First-principles data

orthorhombic TaVW$_2$ (Pmmm) / rSCAN / density of states within about 0.2 eV of the Fermi level: 0.901 states/eV per atom / mean Fermi velocity: 4.981 10⁵ m/s
tetragonal Al$_2$O$_6$TiY (I$\bar{4}$2m) / SevenNet-l3i5 (machine-learned potential) / lowest optical phonon at the zone centre (negative if imaginary): -262.1 cm⁻¹
tetragonal InN$_2$Sc (P4/mmm) / PBE0+D3(BJ) (remark: doubtful: it includes the strain energy of another functional's geometry) / energy relative to the R-3m order: 30.72 meV/atom
Ca2BiCl (P3m1) / WC / mean electron effective mass: 0.24 electron masses